First-principles data

According to DD-RSH-CAM, a Mo-on-Be substitution in bromellite (BeO) has a distance from the Mo atom to its nearest neighbour, O (charge +1) of 1.95 Å, a displacement of the Mo atom from the lattice site (charge +1) of 0.29 Å, a distance from the Mo atom to its nearest neighbour, O (charge 0) of 2.04 Å, a displacement of the Mo atom from the lattice site (charge 0) of 0.20 Å, a distance from the Mo atom to its nearest neighbour, O (charge -1) of 2.08 Å and a displacement of the Mo atom from the lattice site (charge -1) of 0.08 Å. At the DD-RSH-CAM level, a Mo-on-Zr substitution in ZrO2 (space group P42/nmc) shows a distance from the Mo atom to its nearest neighbour, O (charge -1) of 2.08 Å, a displacement of the Mo atom from the lattice site (charge -1) of 0.00 Å, a distance from the Mo atom to its nearest neighbour, O (charge -2) of 2.05 Å and a displacement of the Mo atom from the lattice site (charge -2) of 0.32 Å. According to DFT-r2SCAN, a Mo-on-Ce substitution in ceria (CeO2) has a distance from the Mo atom to its nearest neighbour, O (charge +2) of 1.80 Å, a displacement of the Mo atom from the lattice site (charge +2) of 0.01 Å, a distance from the Mo atom to its nearest neighbour, O (charge 0) of 1.95 Å and a displacement of the Mo atom from the lattice site (charge 0) of 0.47 Å. At the DD-RSH-CAM level, a Mo-on-Y substitution in rhombohedral YOF (space group R-3m) shows a distance from the Mo atom to its nearest neighbour, O (charge 0) of 2.06 Å, a displacement of the Mo atom from the lattice site (charge 0) of 0.20 Å, a distance from the Mo atom to its nearest neighbour, O (charge -1) of 2.06 Å, a displacement of the Mo atom from the lattice site (charge -1) of 0.73 Å, a distance from the Mo atom to its nearest neighbour, O (charge -2) of 2.07 Å and a displacement of the Mo atom from the lattice site (charge -2) of 0.94 Å.